DFT results

r²SCAN run on UCo2Ge2 (C2/m) finished: elastic stiffness C11 = 200 GPa, elastic stiffness C12 = 83.8 GPa, elastic stiffness C13 = 94.5 GPa, elastic stiffness C22 = 170 GPa, elastic stiffness C23 = 115 GPa, elastic stiffness C33 = 198 GPa
r²SCAN run on delta-Ga (R-3m) finished: width of the hyperbolic frequency range = 0.00 eV, average imaginary part of the interband relative permittivity (800–2500 nm) = 132
r2SCAN+SOC run on TlBi2O4Br (No. 123) finished: spin splitting ΔE_VB = 0.00 meV, linear-in-k valence-band spin-splitting parameter = 0.00 eV Å, conduction-band spin splitting = 0.00 meV, spin-splitting parameter α of the conduction band = 0.00 eV Å
r²SCAN run on Ag2InGa2 (No. 194) finished: Fermi-level DOS projected onto Ag 4d orbitals (per eV per Ag atom) = 0.053, Fermi-level DOS projected onto In 5s orbitals (per eV per In atom) = 0.075, Fermi-level DOS projected onto In 5p orbitals (per eV per In atom) = 0.34, Fermi-level DOS projected onto Ga 4s orbitals (per eV per Ga atom) = 0.068, Fermi-level DOS projected onto Ga 4p orbitals (per eV per Ga atom) = 0.40
r²SCAN run on Sc3AgN (Imma) finished: interband imaginary permittivity ε″ at 0.5 eV = 19, interband imaginary permittivity ε″ at 0.75 eV = 16, interband imaginary permittivity ε″ at 1 eV = 18, interband imaginary permittivity ε″ at 1.25 eV = 17, interband imaginary permittivity ε″ at 1.5 eV = 15, interband imaginary permittivity ε″ at 2 eV = 13
r²SCAN run on Fe6Ni5Pt (No. 65) finished: iron 3d occupation number per atom = 6.7, centre of gravity of the occupied Fe 3d states with respect to the Fermi energy = -3.01 eV, nickel 3d occupation number per atom = 8.8, centre of gravity of the occupied Ni 3d states with respect to the Fermi energy = -2.28 eV, platinum 5d occupation number per atom = 9.0, centre of gravity of the occupied Pt 5d states with respect to the Fermi energy = -4.12 eV
r²SCAN run on Y2AuAl8 (No. 123) finished: average imaginary part of the interband relative permittivity (800–2500 nm) = 30
r²SCAN run on ordered CaIn1.5Ga0.5 (No. 156) finished: gallium 4p occupation number per atom = 2.6, centre of gravity of the occupied Ga 4p states with respect to the Fermi energy = -2.76 eV